Simulation summary

GGA-PBEsol gives As₂Hf₂Mn [Cm, #8] a density of 10.90 g/cm³, a mean distance to the nearest neighbour of 2.553 Å, a lattice constant a of 13.02 Å, a lattice constant b of 3.640 Å, a lattice constant c of 9.540 Å and a β of the conventional cell of 130.8 °.

r²SCAN predicts that GaAl5Sb6 [Pmm2] has a density of 4.395 g/cm³, a mean distance to the nearest neighbour of 2.671 Å, a lattice constant a of 4.368 Å, a lattice constant b of 13.11 Å, a lattice constant c of 6.170 Å and a mean distance from Sb to its 4 nearest neighbours of 2.674 Å.

GGA-PBE predicts that Al4PAs2Sb [Pmm2] has a density of 3.503 g/cm³, a mean distance to the nearest neighbour of 2.464 Å, a lattice constant a of 4.100 Å, a lattice constant b of 8.219 Å, a lattice constant c of 5.775 Å and a mean distance from Al to its 4 nearest neighbours of 2.513 Å.

GGA-PBEsol predicts that S₆SeSn₄Te [R3m, #160] has a density of 4.884 g/cm³, a mean distance to the nearest neighbour of 2.616 Å, a lattice constant a of 7.595 Å, a lattice constant c of 17.84 Å, a mean distance from Se to its 3 nearest neighbours of 2.710 Å and a mean distance from Te to its 3 nearest neighbours of 2.881 Å.

r²SCAN predicts that GeSi₂SnTa₁₂ [Fm-3, #202] has a density of 14.55 g/cm³, a mean distance to the nearest neighbour of 2.645 Å, a lattice constant a of 10.34 Å, a mean distance from Ge to its 12 nearest neighbours of 2.835 Å and a mean distance from Sn to its 12 nearest neighbours of 2.954 Å.

r²SCAN predicts that 3C-SiC [F-43m] has a density of 3.224 g/cm³, a mean distance to the nearest neighbour of 1.886 Å, a mean distance from C to its 4 nearest neighbours of 1.886 Å and a mean distance from Si to its 4 nearest neighbours of 1.886 Å. When SiC (F-43m) is measured, the density is 3.22 g/cm³ (β, X-ray density).

rev-vdW-DF2 gives SnGe3Se4 [Pm-3m] a density of 5.720 g/cm³, a mean distance to the nearest neighbour of 2.872 Å, a lattice constant a of 5.743 Å, a mean distance from Sn to its 6 nearest neighbours of 2.872 Å and a mean distance from Ge to its 6 nearest neighbours of 2.872 Å.

r²SCAN predicts that C₂NTa₃ [R32, #155] has a density of 14.33 g/cm³, a mean distance to the nearest neighbour of 2.250 Å, a lattice constant a of 5.209 Å, a lattice constant c of 8.594 Å, a mean distance from N to its 6 nearest neighbours of 2.250 Å and a mean distance from C to its 6 nearest neighbours of 2.251 Å.

r2SCAN+D3(BJ) predicts that NbS₆Se₂W₃ [Pm, #6] has a density of 7.178 g/cm³, a mean distance to the nearest neighbour of 2.441 Å, a lattice constant a of 5.855 Å, a lattice constant b of 3.248 Å, a lattice constant c of 12.21 Å and a β of the conventional cell of 97.73 °.

r²SCAN predicts that SrHfSi3O9 [P-6c2] has a density of 4.317 g/cm³, a mean distance to the nearest neighbour of 1.724 Å, a lattice constant a of 6.617 Å, a lattice constant c of 10.03 Å and a mean distance from Sr to its 6 nearest neighbours of 2.646 Å.

LDA gives GeS₂Se₂Si [P1, #1] a density of 3.851 g/cm³, a mean distance to the nearest neighbour of 2.194 Å, a lattice constant a of 5.991 Å, a lattice constant b of 6.011 Å, a lattice constant c of 7.817 Å and a mean distance from Ge to its 4 nearest neighbours of 2.298 Å.

GGA-PBEsol gives AsB₅P₇Sc₃ [Pm, #6] a density of 3.348 g/cm³, a mean distance to the nearest neighbour of 2.052 Å, a lattice constant a of 5.472 Å, a lattice constant b of 3.255 Å, a lattice constant c of 13.55 Å and a β of the conventional cell of 98.90 °.

GGA-PBEsol gives aluminium (Al) [I4/mmm, #139] a density of 2.763 g/cm³ and a mean distance from Al to its 12 nearest neighbours of 2.841 Å. As measured, Al (phase not stated) has a density of 2.7 g/cm³ (293 K, cubic).

r²SCAN predicts that Br₂Cl₆Li₆V [Fm-3m, #225] has a density of 2.728 g/cm³, a mean distance to the nearest neighbour of 2.555 Å, a lattice constant a of 10.42 Å, a mean distance from Cl to its 5 nearest neighbours of 2.586 Å and a mean distance from Br to its 5 nearest neighbours of 2.606 Å.

GGA-PBE gives Co₃FeNi₃Pd₅ [P31m, #157] a density of 9.963 g/cm³, a mean distance to the nearest neighbour of 2.579 Å, a lattice constant a of 4.630 Å, a lattice constant c of 8.448 Å, a mean distance from Fe to its 12 nearest neighbours of 2.616 Å and a mean distance from Pd to its 12 nearest neighbours of 2.650 Å.

GGA-PBE predicts that PdAuSn8 [C222] has a density of 8.151 g/cm³, a mean distance to the nearest neighbour of 2.841 Å, a lattice constant a of 6.625 Å, a lattice constant b of 11.78 Å, a lattice constant c of 6.542 Å and a mean distance from Au to its 8 nearest neighbours of 2.919 Å.